RPBE run on bcc Fe [Im-3m], Mg on Fe's site finished: local moment of the impurity atom = -0.1 Bohr magnetons, difference in total spin moment between the defective and perfect supercells, M(defect) − M(perfect) = -1.9 Bohr magnetons